- NbV2Ga [P42/mmc], (100) surface: DFT (r2SCAN) E$_{surf}$ 2.21 J m⁻²
- D03 WTa$_3$, (3 3 1) surface: DFT (r2SCAN) E$_{surf}$ 3.02 J m⁻²
- Mn$_4$CsAsTe$_3$ [Amm2], (0 0 1) surface: r²SCAN+rVV10 (remark: may be polar) E$_{surf}$ 0.35 J m⁻²
- Sr2AgCdSnBi [P3m1], (0001) surface: r²SCAN+rVV10 E$_{surf}$ 0.89 J m⁻²